Computed values

| crystal | space group | system | functional | remark | result | experiment |
|---|---|---|---|---|---|---|
| orthorhombic CoPW | #62 | Zn_Co defect, on 1 of 8 sublattice sites | PBE | - | DOS within ~0.4 eV of E_F 0.676 states/eV per atom | - |
| monoclinic GeMn2Si(001) surface | #4 | d_slab = 9.2 Å | PBE | - | DOS within ~0.2 eV of E_F 0.720 states/eV per atom; degree of spin polarisation around E_F -17.62 %; maximum local spin moment 2.764 μB | - |
| AgCuAl | - | (100) film, about 8 Å thick, with Ni for the outermost Ag | r2SCAN | - | electron work function 4.34 eV | - |
| tetragonal calcium pernitride(100) surface | #139 | d_slab = 10.6 Å | PBEsol | - | γ_surf 0.64 J/m^2 | - |
| orthorhombic HfO8Ti2V | #65 | neutral v_O defect (next to 2 Ti and 1 V), 24-atom cell, chemical potentials of the pure elements | LDA | - | E_form 4.83 eV | - |
| tetragonal O6PbSrTiZr | #82 | - | HSE06 | - | computed energy band gap 3.78 eV | - |
| orthorhombic Pb4S5Sn(010) surface | #71 | d_slab = 5.8 Å | LDA | - | E_vac − E_CBM 3.16 eV | - |
| monoclinic Ag2AlGaSe2Te2 | #5 | - | PBEsol | - | volume per atom 26.9 Å³ per atom | - |
| orthorhombic bismuth triselenide(100) surface | #62 | d_slab = 11.7 Å | WC | doubtful: it includes the strain energy of another functional's geometry | γ_surf 0.14 J/m^2 | - |
| monoclinic N2OTi2 | #9 | - | r2SCAN | - | unit cell dimension a 8.746 angstrom; lattice parameter b 5.141 angstrom; c-axis lattice parameter 5.527 angstrom; calculated density 4.431 g cm⁻³; average nearest-neighbor distance ⟨d_NN⟩ 1.890 angstrom; cell angle beta (conventional cell) 122.5 ° | - |
| Lu | P63/mmc | (10-10) surface, 18.2 Å film | PBE | - | DOS within ~0.2 eV of E_F 1.725 states/eV per atom | - |
| SSe10Sn6Te | - | two-dimensional crystal | PBEsol | doubtful | conduction-band effective mass 0.31 mₑ | - |
| rhombohedral HgTe2Zn(11-20) surface | #160 | d_slab = 4.4 Å | r2SCAN+D4 | - | E_vac − E_CBM 3.53 eV | - |
| monoclinic Ga2In3Se2Te3 | #12 | - | PBE | - | DOS within ~0.4 eV of E_F 0.419 states/eV per atom | - |
| Cu2Sb-type MnAlGe | P4/nmm | neutral Mn-on-Al antisite, 24-atom cell, from the pure elements | PBEsol | - | E_form 0.94 eV | - |
| monoclinic Co6Ir | #12 | - | MACE-MPA-0 (machine-learned potential) | - | ΔE_f 0.04 eV/atom | - |
| rhombohedral cadmium metastannate | #155 | neutral Sn_Cd defect, 30-atom cell, chemical potentials of the pure elements | PBEsol | - | E_form 0.38 eV | - |
| orthorhombic S3SeSn2 | #46 | - | HSE06@PBE | - | computed widest band gap in the vicinity of the Fermi level 1.518 eV; computed occupied-unoccupied gap 1.518 eV | - |
| Fe3Ni2 | Fmmm | (010) surface, 5.6 Å film | EAM (force field) | - | γ_surf 1.62 J/m^2 | - |
| EuF2 | Fm-3m | (111) surface, 10.0 Å film | PBEsol | - | magnetic moment per atom 2.33 μ_B/atom | - |
| hexagonal AlCu2Sn | #187 | neutral V_Al defect, 32-atom cell, chemical potentials of the pure elements | PET-OMAD-S (machine-learned potential) | - | E_form 1.72 eV | - |
| monoclinic GeHf2O8Si | #5 | - | r2SCAN | - | unit cell dimension a 6.759 angstrom; lattice parameter b 10.45 angstrom; c-axis lattice parameter 4.780 angstrom | - |
| orthorhombic GeSi | #36 | neutral V_Si defect, biaxially strained by +2.4% in the (10-10) plane, cell of 32 atoms | PBEsol | - | mean radial shift ⟨Δr⟩ of the defect's first neighbours (negative if inward) -0.214 angstrom; maximum change in position of a host atom 0.322 angstrom | - |
| Ge2Si2TaW | - | slab model of the (100) surface, approximately 8 Å thick, indexed in the ordered unit cell, with Zr on the outermost Ge sites | rev-vdW-DF2 | doubtful | DOS within ~0.2 eV of E_F 0.599 states/eV per atom | - |
| PtAs2 | Pa-3 | - | r2SCAN | - | unit cell dimension a 6.008 angstrom | a = 5.94 Å (sperrylite, pyrite type, X-ray diffraction) |
| cubic metallic silver(111) surface | #225 | d_slab = 9.4 Å | PBE+D3(BJ) | - | DOS within ~0.2 eV of E_F 0.297 states/eV per atom | - |
| ZrO2 | P42/nmc | (100) surface, 10.7 Å film | SCAN | - | computed energy band gap 3.92 eV | bulk ZrO2 (tetragonal, P42/nmc): band gap 5.8 eV |
| BiP | R3m | (11-20) surface, 8.1 Å film | SCAN | - | computed energy band gap 0.00 eV | - |
| hafnium(IV) selenide | - | neutral V_Se defect in a sheet, Hf-rich limit, 36-atom supercell | PBEsol | - | E_form 0.97 eV | - |
| monoclinic PdSi2Ti | #11 | - | PBEsol | - | minimum distance between any two atoms 2.331 angstrom | - |
| Fe2CoMn | P4/mmm | - | PBEsol | - | unit cell dimension a 2.768 angstrom; c-axis lattice parameter 5.651 angstrom; calculated density 8.653 g cm⁻³; average nearest-neighbor distance ⟨d_NN⟩ 2.411 angstrom; minimum distance between any two atoms 2.409 angstrom | - |
| orthorhombic NbW(010) surface | #67 | d_slab = 6.9 Å | PBE | - | DOS within ~0.2 eV of E_F 0.998 states/eV per atom | - |